First-principles data

Al₅PAs₄ (No. 160) / PBEsol / conduction-band effective mass: 0.32 mₑ
LuCr₃B₄O₁₂ (No. 155) / PBE+U / largest single-site spin moment (m_max): 2.940 μ_B
In₂NP (No. 187) / r2SCAN (remark: doubtful: it includes the strain energy of another functional's geometry) / formation energy: 0.61 eV per atom
NaLaHf₂O₆ (No. 123) / PBEsol / a: 4.059 Å / lattice parameter c: 8.259 Å / calculated density: 7.505 g cm⁻³ / mean NN distance: 2.199 Å
Cd₂YNbO₆ (No. 9) / TPSS (remark: doubtful: it includes the strain energy of another functional's geometry) / formation energy: -2.21 eV per atom
MgZn₃O₄ (No. 8), (100) biaxial strain, ε = -1.5% / PBE / conduction-band effective mass: 0.21 mₑ
Mo2Co2NiSi4 (P3m1) / MS2 (remark: doubtful: it includes the strain energy of another functional's geometry) / formation energy: -0.05 eV per atom
In₂GaAs₃ (No. 156) / PET-OMat-S+D3(BJ) (machine-learned potential) / frequency of the lowest Γ-point optical mode (negative values denote imaginary frequencies): 36.03 1/cm
HfCoSi₄ (No. 38) / PBE / calculated density: 6.821 g cm⁻³ / mean NN distance: 2.467 Å / a: 3.653 Å / b: 3.580 Å / lattice parameter c: 13.02 Å / average distance from the Co site to its 10 nearest neighbors: 2.539 Å
MgAu₂SnSe₄ (No. 12) / PBE / average distance from the Au site to its 6 nearest neighbors: 2.972 Å
Cu₂MnFeO₄ (No. 15) / PBE+U / largest single-site spin moment (m_max): 4.470 μ_B
GeSi₉ (No. 160), (0001) biaxial strain, ε = +1.5% / PBEsol / computed band gap: 0.33 eV